[ωB97M-V//ωB97X-D3(BJ)] gas-phase dissociative electron attachment e⁻ + MnCp(CO)2(N2) → Mn(CO)2(N2) + Cp⁻ (remark: not checked against measurements; the double hybrid and the other functionals disagree): thermochemical threshold Eth(0 K) = 2.47 eV
[HSE06 ΔSCF on r2SCAN+rVV10 geometries] OH-terminated α-Al2O3(0001) with terminal and bridging OH densities of 5.1 and 5.1 nm⁻², respectively, O atom (bonded to C, and to Al of the surface) of intact adsorbed acetylacetone (enol), at a coverage of 0.73/nm² (remark: a bond of the surface opens): O 1s binding energy (referenced to the vacuum level of the adsorbate-free surface, calibrated to one measured line) = 538.48 eV, O 1s binding energy shift relative to the substrate peak = 1.99 eV